| Formula | Space group | System | Functional | Result |
|---|---|---|---|---|
| Rb2CuSbSe4(100) slab | I-4 | - | DFT (r2SCAN) | surface energy 0.20 J/m² |
| Mg6GeO8 | Fm-3m | - | DFT (r2SCAN) | shear modulus 113 GPa; Young's modulus 272 GPa |
| Ca2SbN3 | C2/m | - | DFT (r2SCAN) | electronic permittivity by r2SCAN 6.66 |
| hafnium nickel tin germanide Hf2Ni2SnGe | P-4m2 | - | r2SCAN+rVV10 | calculated band gap 0.58 eV |
| BaSe2 | Pa-3 | - | r2SCAN+rVV10 | formation energy -1.49 eV per atom |
| potassium barium oxide K2BaO2 | P-3m1 | - | DFT (r2SCAN) | volume 21.2 Å³ per atom |
| LiAgSc2Se2S2 | R-3m | - | hybrid DFT (HSE06) | formation energy -1.59 eV per atom |
| Ag2O3 (disilver trioxide) | Fdd2 | (110) slab | the study of adsorption in HSE06+D4 (starting from r2SCAN's structures) | adsorption energy of H by HSE06+D4 -3.46 eV |